Computed values

Q: What does r2SCAN+SOC give for AuCu$_{2}$Ag (I-4m2)?
A: The volume is 14.5 Å3/atom.